First-principles data

Those unreacted O-H bonds that were held in place (3 per cell) around the step O-H* + Hf(OMe)4 → O-Hf(OMe)3* + MeOH on HfO2(-111) (monoclinic, hydroxylated, terminal OH 2.3/nm², bridging OH 2.3/nm²) (1.3 nm² surface cell) was studied in finite-field PBEsol (remark: not checked against measurements; the product may have lower forms; each bond is taken as a local mode), where its integrated molar absorption coefficient summed over their IR stretching bands (after the step, field normal to the surface) equals 31 km/mol. Within finite-field PBEsol, those unreacted O-H bonds that were held in place (2 per cell) around the step O-H* + O-SiH2(NEt2)* → (O)2SiH2* + HNEt2 (earlier: SiH2(NEt2)2 binds at O-H and loses NEt2 as HNEt2) on amorphous InGaZnO4 surface with 6.9 OH groups per nm² (1.2 nm² surface cell) (remark: not checked against measurements; one small patch, and a learned potential made the glass; each bond is taken as a local mode) is found to have a total infrared stretching intensity before the reaction step, polarised perpendicular to the surface of 23 km/mol. Within finite-field PBEsol, those unreacted O-H bonds that were held in place (3 per cell) around the step O-H* + O-SiH3* → (O)2SiH2* + H2 (earlier: SiH3(NiPr2) binds at O-H and loses NiPr2 as HNiPr2) on amorphous SiO2 surface with 4.1 OH groups per nm² (1.5 nm² surface cell) (remark: not checked against measurements; one small patch, and a learned potential made the glass; the product may have lower forms; each bond is taken as a local mode) is found to have an integrated molar absorption coefficient summed over their IR stretching bands (after the step, field normal to the surface) of 50 km/mol. Within finite-field PBEsol, those unreacted N-H bonds that were held in place (11 per cell) around the step N-MoF5* + N2H4 → N-MoF4(NHNH2)* + HF (earlier: MoF6 binds at N-H and loses F as HF; one surface proton had also moved) on β-Si3N4(0001) with 6.0 NH2/nm² and 6.0 NH/nm² (1.5 nm² surface cell) (remark: not checked against measurements; the product may have lower forms; each bond is taken as a local mode) is found to have an integrated molar absorption coefficient summed over their IR stretching bands (after the step, field normal to the surface) of 130 km/mol.